DFT results

At the HISS level, a Pd2Ti(001) slab (space group I4/mmm) (film thickness 17.2 Å) shows a calculated electronic band gap of 0.00 eV.

According to vdW-DF-C09, an Ag3O4(010) slab (space group P21/c) (film thickness 9.2 Å) has a calculated electronic band gap of 0.00 eV.

According to HSE, Ge2SnTe4 (space group C2/m) has a calculated electronic band gap of 0.00 eV.

At the HSE06+D3 level, TiP2S6 (space group R3) shows a calculated electronic band gap of 2.26 eV.

At the HSE level, the (11-20) surface of CdIn4P4Se (space group R3m) (6.3 Å film) shows a calculated electronic band gap of 1.38 eV.

According to r2SCAN+D3(BJ), a MoScO4F(001) slab (space group C2/m) (film thickness 14.8 Å) has a calculated electronic band gap of 4.20 eV.

According to r²SCAN, the (010) surface of Sc5HfN6 (space group C2/m) (9.5 Å film) has a calculated electronic band gap of 0.00 eV.

At the HISS+SOC level, an Al4PtGe(101) slab (space group P4/mmm) (film thickness 10.3 Å) shows a calculated electronic band gap of 0.00 eV.

At the HSE06+D3(BJ) level, In3BiSb2Te9 (space group Cm) shows a calculated electronic band gap of 0.39 eV.

According to M08-SO, ordered Ga0.2Al0.8P0.8Sb0.2 (space group C2) has a calculated electronic band gap of 2.95 eV.

According to r2SCAN+rVV10, a Cr5V3(110) slab (space group P4/mmm) (film thickness 10.1 Å) has a calculated electronic band gap of 0.00 eV.

At the HSEsol level, AlAg (space group C2/m) shows a calculated electronic band gap of 0.00 eV.

According to HISS, an ordered K0.4Li0.6Br(010) slab (space group C2/m) (film thickness 4.2 Å) has a calculated electronic band gap of 6.15 eV.

At the MS0 level, an AlAgZr(11-20) slab (space group P63/mmc) (film thickness 4.5 Å) shows a calculated electronic band gap of 0.00 eV.

According to DFT-LDA, SrNa2S2 (space group P-3m1) has a calculated electronic band gap of 2.75 eV.

According to BEEF-vdW, Bi2SnCd (space group I-42d) has a calculated electronic band gap of 0.00 eV.